DFT results

Task: estimate the DFT-PBEsol result for Ca3Fe2O5Br2 [I4/mmm, no. 139].
Answer: electron spin polarization in an energy window around EF -39.09 % and maximum local spin moment 2.765 Bohr magnetons

Task: estimate the DFT (LDA) result for MoRu4Ge3 [I4/mmm, no. 139] (remark: doubtful).
Answer: electron spin polarization in an energy window around EF 23.49 %

Task: estimate the DFT (LDA) result for PtSn2V2S10 [P-3m1].
Answer: electron spin polarization in an energy window around EF 64.01 % and maximum local spin moment 1.059 Bohr magnetons

Task: estimate the optB88-vdW result for Cs2NaTiCl6 [Fm-3m] (at 6 GPa).
Answer: electron spin polarization in an energy window around EF 100 % and maximum local spin moment 0.879 Bohr magnetons